Relaxed structures from a DFT study of Sn on Se's site in Ge4SeS3 (P-1)

They can include metastable forms and reference structures, such as a clean host or a free molecule. Learned potentials proposed many of the starting structures, and made any amorphous part.

A periodic cell (Ge72S54Se17Sn, charge +4), relaxed in r2SCAN+rVV10:
144
Lattice="6.8548 8.5378 -10.6638 6.9353 8.5062 10.6651 10.3842 -8.4173 -10.6642" pbc="T T T"
Ge 14.571 1.2 -17.355
Ge 14.194 -0.924 -14.632
Ge 13.064 4.752 -14.615
Ge 18.851 4.864 -14.63
Ge 16.292 2.035 -14.429
Se 13.201 2.214 -14.387
S 16.587 -0.423 -14.26
Se 18.866 2.297 -14.281
S 15.443 5.111 -14.298
S 21.22 5.145 -14.305
S 13.776 -0.578 -12.256
S 10.281 2.205 -12.254
S 18.352 5.072 -12.253
S 11.51 -3.432 -12.211
S 12.586 5.053 -12.243
S 15.99 2.325 -12.105
Ge 10.198 4.636 -11.977
Ge 11.402 -1.006 -11.938
Ge 13.608 1.839 -11.87
Ge 15.94 4.765 -11.919
Ge 12.545 7.471 -11.912
Ge 18.318 7.477 -11.863
Ge 10.27 -7.174 -10.032
Ge 8.077 3.925 -9.507
Ge 12.845 -4.533 -9.378
Ge 9.299 -1.683 -9.396
Ge 15.079 -1.623 -9.389
Ge 13.886 4.016 -9.382
Ge 19.655 4.018 -9.382
Ge 10.518 6.735 -9.393
Ge 22.036 6.809 -9.366
Ge 11.626 1.124 -9.323
Ge 17.373 1.195 -9.315
Ge 16.241 6.841 -9.305
S 10.304 9.188 -9.156
S 10.457 -4.919 -9.066
S 11.499 3.549 -9.064
S 8.09 6.398 -9.144
S 21.912 9.219 -9.054
S 12.722 -2.128 -9.042
S 9.219 0.744 -9.027
S 14.988 0.791 -9.031
S 17.274 3.616 -9.041
S 13.848 6.445 -9.048
S 19.658 6.424 -9.033
S 16.093 9.267 -9.016
S 7.544 -4.952 -6.987
S 6.372 0.657 -6.982
S 12.146 0.701 -6.96
S 5.321 6.202 -6.986
S 10.99 6.35 -7.015
Se 13.065 9.313 -6.957
Se 9.788 -2.106 -6.904
Se 15.571 -2.008 -6.913
Se 14.349 3.64 -6.892
Se 20.13 3.615 -6.908
Se 8.552 3.652 -6.932
Ge 7.648 6.183 -6.865
S 16.776 6.407 -6.948
Se 18.999 9.294 -6.889
Ge 10.424 9.665 -6.886
Ge 9.91 -4.64 -6.705
Ge 6.527 -1.752 -6.687
Ge 12.299 -1.696 -6.681
Ge 8.701 1.025 -6.682
Ge 14.511 1.101 -6.663
Ge 5.312 3.777 -6.718
Ge 11.123 3.958 -6.709
Ge 16.876 4.003 -6.677
Ge 13.34 6.745 -6.698
Ge 19.144 6.759 -6.668
Ge 15.678 9.724 -6.67
Sn 8.193 8.619 -5.512
Ge 8.48 -1.023 -3.948
Ge 14.233 -0.979 -3.924
Ge 5.044 1.849 -3.935
Ge 10.879 1.856 -3.94
Ge 16.641 1.877 -3.918
Ge 7.234 4.64 -3.9
Ge 13.099 4.608 -3.901
Ge 18.82 4.673 -3.923
Ge 15.443 7.51 -3.947
Ge 11.83 10.336 -3.896
Ge 17.628 10.288 -3.946
Ge 14.241 13.209 -3.947
Se 5.216 -0.675 -3.724
Se 10.994 -0.66 -3.7
S 18.987 2.256 -3.651
Se 4.017 4.977 -3.713
Se 9.788 4.98 -3.692
Se 15.596 4.988 -3.656
Ge 9.782 7.388 -3.686
Se 14.329 10.672 -3.721
S 16.618 13.544 -3.657
S 13.245 2.213 -3.592
S 7.411 2.259 -3.639
S 12.009 7.898 -3.627
S 17.804 7.89 -3.638
S 2.304 -0.678 -1.591
S 8.066 -0.608 -1.583
S 10.351 2.179 -1.567
S 6.854 5.048 -1.557
S 14.946 7.859 -1.568
S 11.45 10.718 -1.554
S 13.746 13.52 -1.562
S 13.842 -0.618 -1.54
S 4.56 2.179 -1.546
S 16.095 2.236 -1.458
S 12.684 5.018 -1.531
S 9.162 7.84 -1.508
Ge 2.192 1.738 -1.328
Ge 7.961 1.8 -1.291
Ge 11.339 13.155 -1.276
Ge 13.726 15.922 -1.273
Ge 13.65 1.778 -1.22
Ge 4.464 4.613 -1.214
Ge 16.081 4.714 -1.151
Ge 6.746 7.443 -1.217
Ge 12.596 7.427 -1.196
Ge 14.856 10.27 -1.235
Ge 10.323 4.568 -1.146
Ge 9.117 10.273 -1.109
Ge 5.855 1.192 1.11
Ge 11.627 1.15 1.279
Ge 8.232 3.951 1.297
Ge 13.964 3.959 1.312
Ge 10.495 6.767 1.293
Ge 12.795 9.558 1.303
S 5.839 3.587 1.56
S 11.577 3.558 1.608
S 8.116 6.368 1.587
S 13.866 6.377 1.596
S 10.406 9.181 1.599
S 12.658 11.976 1.561
S 3.092 3.404 3.676
S 8.724 3.544 3.686
S 7.533 9.175 3.691
Se 10.954 6.397 3.777
Ge 5.454 3.919 3.952
Ge 11.108 3.88 3.991
Ge 7.695 6.781 3.957
Ge 9.897 9.511 3.973
Ge 9.644 7.417 6.696
Se 6.374 7.786 6.94

A periodic cell (Ge72S54Se17Sn, charge +1, atomic moments summing to 0.6 μB), relaxed in r2SCAN+rVV10:
144
Lattice="6.8548 8.5378 -10.6638 6.9353 8.5062 10.6651 10.3842 -8.4173 -10.6642" pbc="T T T"
Sn 17.75 0.803 -17.734
Ge 14.681 1.181 -17.58
Ge 14.237 -0.895 -14.621
Ge 13.088 4.751 -14.611
Ge 18.841 4.799 -14.62
Ge 16.425 1.9 -14.525
Se 14.395 -3.42 -14.384
Se 13.229 2.227 -14.401
Se 18.95 2.259 -14.403
S 16.609 -0.514 -14.315
S 15.46 5.095 -14.313
S 21.216 5.149 -14.315
S 11.457 -3.385 -12.264
S 13.751 -0.572 -12.26
S 18.359 5.098 -12.257
S 10.306 2.248 -12.235
S 16.065 2.28 -12.191
S 12.593 5.066 -12.243
Ge 11.361 -0.962 -11.975
Ge 15.965 4.717 -11.951
Ge 13.674 1.845 -11.905
Ge 10.203 4.672 -11.945
Ge 12.539 7.481 -11.887
Ge 18.295 7.517 -11.911
Ge 10.368 -7.175 -9.754
Ge 12.864 -4.455 -9.431
Ge 9.331 -1.694 -9.413
Ge 15.108 -1.611 -9.43
Ge 11.642 1.147 -9.356
Ge 17.405 1.187 -9.364
Ge 8.13 4.011 -9.38
Ge 13.898 4.02 -9.417
Ge 19.666 4.015 -9.431
Ge 22 6.812 -9.405
S 10.416 -4.822 -9.258
Ge 10.445 6.807 -9.259
Ge 16.25 6.837 -9.344
S 21.85 9.292 -9.249
S 12.73 -2.062 -9.1
S 9.258 0.714 -9.062
S 15.021 0.791 -9.067
S 11.525 3.572 -9.064
S 17.292 3.605 -9.081
S 13.857 6.438 -9.053
S 19.622 6.437 -9.095
S 10.358 9.234 -8.975
S 16.167 9.258 -9.045
S 8.064 6.424 -8.922
S 7.631 -4.991 -7.044
S 6.393 0.693 -6.999
S 12.154 0.719 -6.997
S 5.112 6.318 -7.013
S 16.786 6.421 -6.992
Ge 9.997 -4.706 -6.909
Se 9.827 -2.158 -6.914
Se 8.627 3.54 -6.916
Se 14.384 3.629 -6.934
Se 20.134 3.623 -6.939
S 10.999 6.372 -6.941
Se 13.237 9.274 -6.908
Se 19.106 9.287 -6.91
Ge 6.532 -1.701 -6.698
Ge 12.327 -1.686 -6.716
Ge 8.773 1.027 -6.697
Ge 14.524 1.103 -6.695
Ge 5.303 3.936 -6.717
Ge 11.133 3.951 -6.692
Ge 16.895 4.012 -6.71
Ge 13.38 6.738 -6.682
Ge 19.171 6.744 -6.711
Ge 15.737 9.676 -6.686
Ge 9.962 9.818 -6.646
Ge 7.438 6.605 -6.536
Ge 14.228 -0.984 -3.956
Ge 10.792 1.892 -3.966
Ge 16.601 1.931 -3.978
Ge 13.033 4.674 -3.97
Ge 9.646 7.54 -3.97
Ge 15.408 7.606 -3.972
Ge 11.868 10.309 -3.969
Ge 8.46 -1.036 -3.938
Ge 5.049 1.857 -3.943
Ge 7.268 4.612 -3.948
Ge 18.823 4.698 -3.95
Ge 17.646 10.359 -3.938
Ge 14.242 13.248 -3.943
Se 15.546 5.074 -3.767
Se 5.2 -0.665 -3.717
Se 10.963 -0.635 -3.734
Se 16.74 -0.59 -3.706
S 13.169 2.267 -3.695
Se 9.776 5.013 -3.734
S 12.018 7.915 -3.666
S 17.782 7.957 -3.666
Se 14.375 10.723 -3.722
S 7.416 2.201 -3.637
S 18.962 2.291 -3.638
S 16.613 13.593 -3.645
S 2.29 -0.638 -1.57
S 8.062 -0.628 -1.567
S 13.815 -0.565 -1.6
S 4.547 2.184 -1.562
S 10.328 2.209 -1.589
S 16.053 2.29 -1.619
S 6.867 5.037 -1.565
S 12.633 5.078 -1.598
S 9.16 7.856 -1.598
S 14.923 7.902 -1.596
S 11.455 10.728 -1.6
S 13.749 13.57 -1.563
Ge 2.172 1.77 -1.302
Ge 7.947 1.792 -1.286
Ge 13.655 1.86 -1.342
Ge 16.006 4.722 -1.283
Ge 6.775 7.457 -1.292
Ge 12.533 7.502 -1.306
Ge 11.353 13.148 -1.297
Ge 4.496 4.609 -1.234
Ge 10.257 4.627 -1.249
Ge 9.094 10.266 -1.247
Ge 14.867 10.312 -1.225
Ge 13.714 15.979 -1.238
Ge 10.491 6.799 1.248
Ge 5.879 1.126 1.275
Ge 11.679 1.15 1.257
Ge 8.219 3.944 1.304
Ge 13.964 3.989 1.257
Ge 12.811 9.618 1.308
S 5.829 3.545 1.603
S 11.599 3.563 1.606
S 8.117 6.366 1.581
S 13.887 6.386 1.595
S 10.422 9.212 1.586
S 12.691 12.04 1.588
S 2.986 3.602 3.647
S 8.733 3.539 3.672
Se 5.211 6.419 3.727
Se 10.963 6.415 3.743
S 7.555 9.177 3.656
Ge 7.715 6.782 3.944
Ge 5.358 3.914 3.962
Ge 11.1 3.895 3.98
Ge 9.922 9.524 3.952
Ge 9.632 7.455 6.716

A periodic cell (Ge72S54Se17Sn, charge +3, atomic moments summing to 0.6 μB), relaxed in r2SCAN+rVV10:
144
Lattice="6.8548 8.5378 -10.6638 6.9353 8.5062 10.6651 10.3842 -8.4173 -10.6642" pbc="T T T"
Ge 14.636 1.17 -17.394
Ge 18.846 4.857 -14.652
Ge 14.187 -0.914 -14.602
Ge 13.075 4.744 -14.62
Ge 16.277 1.989 -14.438
Se 13.21 2.208 -14.388
Se 18.851 2.287 -14.312
S 15.451 5.108 -14.306
S 21.218 5.14 -14.318
S 16.542 -0.447 -14.224
S 10.288 2.213 -12.252
S 12.59 5.048 -12.25
S 18.354 5.066 -12.272
S 11.505 -3.422 -12.224
S 13.738 -0.577 -12.234
S 15.997 2.318 -12.112
Ge 10.201 4.642 -11.97
Ge 11.37 -0.994 -11.94
Ge 13.609 1.848 -11.873
Ge 15.943 4.756 -11.931
Ge 12.55 7.47 -11.908
Ge 18.324 7.472 -11.878
Ge 10.3 -7.181 -10.071
Ge 8.093 3.955 -9.483
Ge 12.834 -4.51 -9.381
Ge 9.303 -1.698 -9.402
Ge 15.074 -1.624 -9.408
Ge 13.896 4.004 -9.404
Ge 19.663 4.007 -9.398
Ge 22.057 6.793 -9.375
Ge 11.632 1.139 -9.332
Ge 17.383 1.19 -9.331
Ge 10.526 6.782 -9.339
Ge 16.28 6.811 -9.338
S 10.446 -4.914 -9.115
S 12.71 -2.094 -9.072
S 11.508 3.565 -9.065
S 17.283 3.611 -9.053
S 8.087 6.423 -9.114
S 13.881 6.422 -9.072
S 19.67 6.412 -9.056
S 10.372 9.22 -9.075
S 16.196 9.237 -9.072
S 21.944 9.206 -9.091
S 9.231 0.726 -9.043
S 15 0.787 -9.049
S 7.571 -4.98 -7.007
S 6.378 0.654 -6.996
S 12.146 0.707 -6.974
S 5.295 6.216 -6.99
S 11.023 6.381 -6.99
S 16.791 6.407 -6.969
Se 13.286 9.252 -6.954
Se 9.805 -2.132 -6.917
Se 15.576 -2.001 -6.93
Se 8.576 3.622 -6.935
Se 14.366 3.625 -6.913
Se 19.072 9.276 -6.916
Ge 7.624 6.218 -6.82
Ge 10.438 9.79 -6.788
Ge 9.936 -4.665 -6.748
Ge 6.53 -1.752 -6.696
Ge 12.312 -1.697 -6.706
Ge 8.719 1.024 -6.699
Ge 14.517 1.092 -6.682
Ge 5.314 3.792 -6.716
Ge 11.132 3.978 -6.706
Ge 16.886 4.001 -6.688
Ge 13.42 6.726 -6.714
Ge 19.168 6.745 -6.686
Ge 15.795 9.649 -6.721
Sn 8.208 8.707 -5.649
Ge 8.48 -1.025 -3.953
Ge 10.88 1.865 -3.958
Ge 15.438 7.516 -3.969
Ge 17.63 10.303 -3.953
Ge 14.251 13.202 -3.963
Ge 14.243 -0.984 -3.941
Ge 5.05 1.851 -3.947
Ge 16.654 1.872 -3.935
Ge 7.234 4.642 -3.908
Ge 13.099 4.61 -3.926
Ge 18.828 4.671 -3.931
Ge 11.838 10.339 -3.922
Ge 9.741 7.431 -3.752
Se 5.226 -0.675 -3.729
Se 10.996 -0.653 -3.71
S 18.996 2.252 -3.658
Se 4.014 4.98 -3.712
Se 9.777 5.011 -3.712
Se 15.596 4.991 -3.676
S 11.991 7.907 -3.658
Se 14.343 10.669 -3.729
S 16.623 13.545 -3.661
S 13.249 2.213 -3.614
S 7.416 2.259 -3.645
S 17.793 7.901 -3.647
S 2.314 -0.679 -1.594
S 8.071 -0.608 -1.589
S 13.844 -0.621 -1.559
S 4.577 2.165 -1.561
S 10.362 2.193 -1.59
S 6.853 5.045 -1.561
S 12.672 5.03 -1.559
S 14.924 7.863 -1.593
S 11.453 10.717 -1.562
S 13.748 13.515 -1.575
S 16.113 2.232 -1.483
S 9.144 7.847 -1.549
Ge 2.217 1.737 -1.332
Ge 7.969 1.802 -1.29
Ge 11.34 13.149 -1.286
Ge 13.738 15.914 -1.28
Ge 13.66 1.777 -1.24
Ge 4.474 4.594 -1.219
Ge 10.314 4.582 -1.169
Ge 16.081 4.714 -1.168
Ge 6.721 7.446 -1.219
Ge 12.572 7.439 -1.236
Ge 14.859 10.278 -1.243
Ge 9.117 10.264 -1.141
Ge 5.916 1.144 1.193
Ge 11.707 1.126 1.252
Ge 8.22 3.931 1.318
Ge 13.977 3.951 1.302
Ge 10.486 6.763 1.283
Ge 12.803 9.566 1.297
S 5.831 3.547 1.599
S 11.602 3.541 1.594
S 8.11 6.355 1.586
S 13.868 6.367 1.591
S 10.411 9.18 1.584
S 12.669 11.986 1.566
S 2.975 3.519 3.669
S 8.742 3.508 3.673
S 7.536 9.166 3.678
Se 9.751 12.02 3.74
Se 10.96 6.386 3.759
Ge 7.697 6.766 3.95
Ge 5.356 3.914 3.969
Ge 11.107 3.864 3.973
Ge 9.902 9.498 3.958
Ge 9.657 7.413 6.693
Se 6.388 7.78 6.93

A periodic cell (Ge32S24Se7Sn), relaxed in r2SCAN+rVV10 with forces of up to 0.10 eV/Å left:
64
Lattice="2.3529 -11.3034 -0.0003 -11.5463 -0.0593 -0.0006 -3.515 2.8268 -10.6645" pbc="T T T"
Ge -1.191 -7.335 -9.711
Ge -6.855 -7.449 -9.364
Ge -10.255 -4.622 -9.395
Ge -4.52 -4.621 -9.381
Ge -8.039 -1.791 -9.429
Ge -2.209 -1.784 -9.36
Ge -5.716 0.975 -9.396
S -3.502 -7.858 -9.257
S -12.698 -5.013 -9.252
Ge -11.481 1.021 -9.284
S -10.401 -2.21 -9.075
S -4.593 -2.218 -9.054
S -8.101 0.626 -9.073
S -6.898 -5.036 -9.042
S -13.853 0.561 -8.968
S -9.233 -7.87 -8.927
Sn -0.536 -7.805 -7.117
S -3.906 -5.096 -7.041
S -9.77 -4.95 -6.997
S -10.928 0.602 -6.962
S -5.258 0.61 -7.023
Se -6.213 -7.819 -6.893
Ge -3.668 -7.474 -6.928
Ge -1.535 -4.828 -6.921
Se -1.692 -2.265 -6.871
Se -7.517 -2.162 -6.936
Ge -7.421 -4.657 -6.677
Ge -10.76 -1.819 -6.675
Ge -5.043 -1.754 -6.694
Ge -8.539 0.957 -6.684
Ge -2.902 0.88 -6.595
Ge -9.53 -7.304 -6.534
Ge -9.932 -9.529 -4.015
Ge -4.187 -9.506 -3.975
Ge -3.097 -1.107 -3.98
Ge -7.699 -6.733 -3.923
Ge -1.975 -6.676 -3.882
Ge -5.29 -3.872 -3.941
Ge -11.1 -3.845 -3.937
Ge -8.872 -1.105 -3.94
S -1.811 -9.101 -3.703
Se -10.973 -6.379 -3.748
Se -5.156 -6.391 -3.721
Se -12.134 -0.75 -3.744
Se -6.361 -0.723 -3.731
S -7.581 -9.144 -3.63
S -8.728 -3.499 -3.634
S -2.922 -3.518 -3.625
S 1.086 -9.102 -1.657
S -4.633 -9.178 -1.594
S -5.799 -3.517 -1.581
S -0.013 -3.479 -1.559
S -9.269 -0.67 -1.561
S -3.491 -0.653 -1.596
S -8.096 -6.323 -1.542
S -2.297 -6.314 -1.524
Ge -7.031 -9.567 -1.283
Ge -1.291 -9.533 -1.345
Ge -10.485 -6.748 -1.256
Ge -8.192 -3.902 -1.27
Ge -2.404 -3.877 -1.275
Ge -4.688 -6.758 -1.233
Ge -11.639 -1.102 -1.249
Ge -5.857 -1.091 -1.235

A periodic cell (Ge72S54Se17Sn), relaxed in r2SCAN+rVV10:
144
Lattice="6.8548 8.5378 -10.6638 6.9353 8.5062 10.6651 10.3842 -8.4173 -10.6642" pbc="T T T"
Ge 14.715 1.126 -17.613
Ge 14.246 -0.91 -14.649
Ge 13.102 4.731 -14.623
Ge 18.857 4.784 -14.627
Ge 16.439 1.899 -14.542
Se 14.39 -3.434 -14.402
Se 13.236 2.208 -14.408
Se 18.971 2.248 -14.4
S 16.617 -0.517 -14.34
S 15.465 5.089 -14.313
S 21.224 5.141 -14.319
S 11.46 -3.401 -12.278
S 13.757 -0.592 -12.288
S 12.596 5.054 -12.26
S 18.365 5.099 -12.267
S 10.331 2.245 -12.23
S 16.083 2.269 -12.201
Ge 11.368 -0.984 -11.983
Ge 15.977 4.704 -11.956
Ge 13.693 1.825 -11.921
Ge 10.207 4.665 -11.949
Ge 12.528 7.473 -11.894
Ge 18.302 7.518 -11.915
Ge 10.346 -7.237 -9.674
Ge 12.858 -4.493 -9.41
Ge 9.351 -1.736 -9.399
Ge 15.099 -1.634 -9.438
Ge 11.641 1.125 -9.356
Ge 17.397 1.169 -9.379
Ge 8.133 3.972 -9.4
Ge 13.885 4.005 -9.43
Ge 19.654 4.004 -9.441
Ge 16.219 6.82 -9.37
Ge 21.984 6.79 -9.416
S 10.401 -4.855 -9.265
Ge 10.432 6.803 -9.272
S 21.826 9.274 -9.28
S 12.729 -2.083 -9.116
S 9.265 0.678 -9.059
S 15.013 0.778 -9.076
S 11.52 3.551 -9.076
S 17.286 3.586 -9.098
S 13.83 6.421 -9.058
S 19.603 6.424 -9.099
S 16.153 9.239 -9.083
S 8.061 6.375 -8.945
S 10.339 9.212 -8.94
S 7.642 -5.036 -7.061
Sn 7.441 9.225 -7.091
S 6.395 0.663 -7.012
S 12.152 0.704 -7.005
S 5.097 6.314 -7.037
S 10.987 6.36 -6.951
S 16.76 6.414 -7.021
Ge 10.005 -4.752 -6.93
Se 9.846 -2.182 -6.909
Se 8.632 3.515 -6.929
Se 14.384 3.613 -6.949
Se 13.263 9.263 -6.903
Se 19.081 9.276 -6.933
Ge 6.544 -1.734 -6.721
Ge 12.335 -1.713 -6.73
Ge 8.77 1.006 -6.702
Ge 14.519 1.088 -6.707
Ge 5.308 3.939 -6.726
Ge 11.131 3.941 -6.704
Ge 16.89 4.009 -6.729
Ge 13.366 6.733 -6.684
Ge 19.138 6.754 -6.717
Ge 15.766 9.641 -6.719
Ge 7.442 6.605 -6.565
Ge 10 9.773 -6.55
Ge 14.225 -0.994 -3.965
Ge 5.049 1.846 -3.951
Ge 10.781 1.884 -3.977
Ge 16.596 1.914 -4.03
Ge 7.256 4.61 -3.959
Ge 13.023 4.672 -3.975
Ge 18.815 4.682 -3.963
Ge 9.656 7.536 -3.995
Ge 15.41 7.599 -3.985
Ge 8.45 -1.042 -3.942
Ge 11.875 10.329 -3.942
Ge 17.649 10.348 -3.94
Ge 14.252 13.221 -3.95
Se 15.539 5.072 -3.787
Se 5.186 -0.677 -3.722
Se 10.951 -0.641 -3.736
Se 16.736 -0.602 -3.736
S 13.152 2.262 -3.706
S 18.952 2.274 -3.656
Se 9.769 5.007 -3.747
S 12.019 7.917 -3.671
S 17.783 7.947 -3.671
Se 14.402 10.704 -3.708
S 7.413 2.192 -3.644
S 16.617 13.587 -3.646
S 16.053 2.28 -1.687
S 2.271 -0.638 -1.565
S 8.046 -0.631 -1.571
S 13.811 -0.567 -1.612
S 4.545 2.175 -1.583
S 10.322 2.21 -1.606
S 6.865 5.04 -1.571
S 12.631 5.074 -1.602
S 9.158 7.854 -1.622
S 14.926 7.883 -1.613
S 11.479 10.719 -1.55
S 13.751 13.549 -1.583
Ge 13.676 1.862 -1.362
Ge 2.151 1.77 -1.299
Ge 7.937 1.792 -1.296
Ge 10.258 4.627 -1.261
Ge 16.009 4.693 -1.307
Ge 6.772 7.458 -1.318
Ge 12.537 7.497 -1.318
Ge 11.365 13.138 -1.294
Ge 4.498 4.599 -1.247
Ge 9.112 10.265 -1.246
Ge 14.896 10.301 -1.227
Ge 13.696 15.978 -1.248
Ge 11.668 1.129 1.247
Ge 10.48 6.778 1.241
Ge 5.854 1.102 1.293
Ge 8.205 3.921 1.301
Ge 13.977 3.952 1.254
Ge 12.808 9.599 1.299
S 5.815 3.527 1.608
S 11.605 3.548 1.596
S 8.11 6.344 1.572
S 13.903 6.35 1.577
S 10.417 9.192 1.593
S 12.692 12.016 1.584
S 2.943 3.598 3.64
S 7.548 9.167 3.639
S 8.741 3.515 3.655
Se 5.207 6.406 3.713
Se 10.972 6.393 3.728
Se 9.754 12.027 3.71
Ge 7.709 6.768 3.934
Ge 5.3 3.891 3.963
Ge 11.103 3.871 3.964
Ge 9.913 9.515 3.953
Ge 9.616 7.449 6.727

A periodic cell (Ge32S24Se7Sn, charge +2), relaxed in r2SCAN+rVV10:
64
Lattice="2.3529 -11.3034 -0.0003 -11.5463 -0.0593 -0.0006 -3.515 2.8268 -10.6645" pbc="T T T"
Ge -12.819 -7.195 -10.26
Ge -10.35 -4.552 -9.471
Ge -6.85 -7.435 -9.448
Ge -4.599 -4.662 -9.376
Ge -8.052 -1.754 -9.432
S -12.787 -4.91 -9.294
Ge -2.295 -1.728 -9.344
Ge -5.628 0.935 -9.275
Ge -11.54 0.977 -9.295
S -9.236 -7.87 -9.159
S -6.998 -5.021 -9.111
S -10.438 -2.167 -9.107
S -4.656 -2.247 -9.067
S -8.071 0.653 -9.052
S -13.933 0.663 -8.881
S -3.094 -7.922 -8.79
Sn -0.969 -7.887 -7.203
S -9.877 -4.987 -7.086
S -4.079 -4.982 -6.975
S -10.955 0.587 -6.961
Se -6.465 -7.809 -6.922
Ge -9.809 -7.318 -6.9
Ge -1.68 -4.823 -6.943
Se -1.755 -2.279 -6.863
Se -7.585 -2.183 -6.936
S -5.284 0.468 -6.92
Ge -7.498 -4.677 -6.73
Ge -5.088 -1.912 -6.668
Ge -10.786 -1.838 -6.716
Ge -8.573 0.954 -6.686
Ge -2.997 0.842 -6.476
Ge -4.118 -7.247 -6.251
Ge -9.886 -9.603 -4.058
Ge -4.181 -9.582 -3.972
Ge -7.752 -6.806 -4.009
Ge -11.13 -3.869 -3.974
Ge -5.313 -3.87 -3.952
Ge -8.869 -1.147 -3.997
Ge -1.992 -6.716 -3.852
Ge -3.122 -1.143 -3.908
Se -11.007 -6.426 -3.815
Se -5.2 -6.42 -3.77
Se -12.145 -0.801 -3.759
S -7.557 -9.213 -3.678
S -1.813 -9.146 -3.674
S -8.751 -3.54 -3.688
Se -6.364 -0.776 -3.722
S -2.944 -3.543 -3.602
S -8.129 -6.355 -1.655
S -4.587 -9.237 -1.586
S 1.051 -9.106 -1.621
S -5.817 -3.559 -1.594
S -0.026 -3.49 -1.57
S -9.271 -0.723 -1.611
S -2.292 -6.367 -1.493
S -3.502 -0.679 -1.536
Ge -6.987 -9.63 -1.354
Ge -1.374 -9.58 -1.334
Ge -10.515 -6.699 -1.329
Ge -8.218 -3.931 -1.329
Ge -11.631 -1.144 -1.308
Ge -4.657 -6.83 -1.19
Ge -2.424 -3.91 -1.245
Ge -5.878 -1.152 -1.215

A periodic cell (Ge32S24Se7Sn, charge +4), relaxed in r2SCAN+rVV10:
64
Lattice="2.3529 -11.3034 -0.0003 -11.5463 -0.0593 -0.0006 -3.515 2.8268 -10.6645" pbc="T T T"
Ge -12.827 -7.149 -10.217
Ge -6.947 -7.336 -9.63
Ge -2.352 -1.638 -9.573
Ge -4.587 -4.62 -9.391
Ge -8.041 -1.741 -9.42
Ge -5.631 0.938 -9.364
Ge -11.423 1.028 -9.435
Ge -10.341 -4.647 -9.348
S -13.839 0.77 -9.274
S -9.28 -7.867 -9.16
S -7.014 -4.926 -9.194
S -4.685 -2.184 -9.162
S -12.762 -4.946 -9.098
S -10.405 -2.227 -9.085
S -8.013 0.685 -9.074
S -3.112 -8.004 -8.858
Sn -0.856 -8.709 -7.534
Se -6.571 -7.719 -7.021
S -9.783 -5.146 -6.994
Se -1.796 -1.98 -7.019
S -10.911 0.615 -7.047
S -4.169 -4.861 -6.949
Se -7.543 -2.129 -6.949
Ge -9.363 -7.486 -6.764
Ge -7.442 -4.645 -6.751
Ge -5.025 -2.001 -6.769
S -4.899 0.545 -6.829
Ge -1.799 -4.608 -6.701
Ge -10.754 -1.765 -6.739
Ge -8.571 1.058 -6.711
Ge -4.264 -7.124 -6.038
Ge -2.724 0.2 -5.872
Ge -9.8 -9.594 -3.975
Ge -4.09 -9.513 -3.957
Ge -7.75 -6.765 -3.979
Ge -11.039 -3.89 -4.009
Ge -5.368 -3.772 -3.996
Ge -8.782 -1.125 -4.049
Ge -1.901 -6.716 -3.901
Se -10.955 -6.44 -3.754
Se -6.264 -0.704 -3.781
S -7.476 -9.17 -3.683
S -1.713 -9.117 -3.679
Se -5.227 -6.313 -3.723
S -8.67 -3.524 -3.714
S -2.927 -3.485 -3.691
Ge -2.864 -1.183 -3.721
Se -11.984 -0.796 -3.643
S -9.137 -0.7 -1.652
S -4.539 -9.191 -1.562
S -8.082 -6.309 -1.636
S -2.267 -6.294 -1.561
S -5.78 -3.504 -1.626
S 0.043 -3.522 -1.585
S -3.462 -0.63 -1.567
S 1.113 -9.074 -1.529
Ge -6.934 -9.605 -1.345
Ge -1.304 -9.511 -1.317
Ge -10.45 -6.638 -1.257
Ge -8.177 -3.882 -1.347
Ge -2.359 -3.87 -1.261
Ge -5.884 -1.109 -1.284
Ge -11.428 -1.203 -1.109
Ge -4.58 -6.8 -1.025
